## hexafluorobutadiene adsorbed on bare monoclinic HfO2(-111), adsorbed as the whole molecule, 0.76 per square nanometre
r2SCAN+rVV10 results
remark: at best metastable, as a reacted form is lower in r2SCAN+rVV10
shortest bond from adsorbate F to surface Hf: 2.40 Å
shortest bond from adsorbate C to surface Hf: 2.39 Å
shortest bond from adsorbate C to surface O: 1.34 Å
largest change in C-C bond length on adsorption: 0.184 Å
largest C-F bond length change upon adsorption: 0.149 Å